With PBEsol, we obtain for C3 Si6 Sn1 in Cm, No. 8 (under +3.6% shear between [100] and [010]) a density of states within about 0.2 eV of the Fermi level of 0.219 states/eV per atom, an energy relative to the unstrained cell of 2.678 meV/atom and a shear stress of 1.801 GPa.